First-principles data

formula, symmetry, system, functional, remark, result
wurtzite InN, P63mc, "(11-20) surface, 7.1 Å film", PBE, doubtful: it includes the strain energy of another functional's geometry, surface energy per unit area 1.29 J m⁻²
PtCu₅, Cmmm, "neutral vacancy on the Cu sublattice (site 2 of 3), 36-atom cell, Pt-rich", PET-OMat-S (machine-learned potential), -, formation energy E_f 1.12 eV
GeSiO₄ (0 1 0), Cmmm, 12.2 Å film, r²SCAN+D3(BJ), -, calculated direct band gap 3.213 eV
HfTaCN, P1, "Bi at the Hf position (site 2 of 3), 1 in 6", optB88-vdW, -, average DOS within approximately ±0.4 eV of the Fermi level 0.288 states/eV per atom
InAlN₂, P3m1, "neutral vacancy on the N sublattice (next to 3 Al and 1 In), under +1.5% of biaxial strain in the (0001) plane (on the ordered crystal's own axes), 36-atom cell, from the pure elements", SevenNet-0 (machine-learned potential), -, formation energy E_f 3.36 eV
GeSb₂STe₃, R3m, "sheet, 1 layer", rev-vdW-DF2, -, calculated direct band gap 0.531 eV
IrCuAl₂ (1 1 0), P4/mmm, 12.6 Å film, PBE, doubtful: it includes the strain energy of another functional's geometry, surface energy per unit area 1.48 J m⁻²
HfNbN2, P4/mmm, -, PBE, -, calculated bandgap energy 0.00 eV
In₆Al₂As₅PSb₂, Imm2, -, PET-MAD-S 1.6 (machine-learned potential), -, ΔEf -0.36 eV atom⁻¹
half-Heusler ZrCoBi (1 1 0), -, 8.7 Å film, PBEsol, -, ionization potential (IP) 4.08 eV
Al₂NP (112̄0), P3m1, 7.0 Å film, r2SCAN, doubtful: it includes the strain energy of another functional's geometry, surface energy per unit area 0.47 J m⁻²
HfZrTiCN₂, Amm2, -, PBEsol, doubtful: it includes the strain energy of another functional's geometry, mixing enthalpy with respect to I4mm HfZr₂CN₂ and I4mm HfTi₂CN₂ 34.68 meV per atom
wurtzite magnesium telluride, P6₃mc, "neutral interstitial H, 36-atom cell", HSEsol, doubtful, M_tot per cell 1 Bohr magnetons
Co₂NiSi₆ (1 1 0), Immm, 9.2 Å film, LDA, -, workfunction 5.34 eV
LaCu₂Si₂ (1 0 0), I4/mmm, 4.1 Å film, PBE, -, workfunction 3.73 eV
rutile tin(IV) oxide (0 0 1), P4₂/mnm, 9.7 Å film, PET-OMAD-S (machine-learned potential), -, surface energy per unit area 1.94 J m⁻²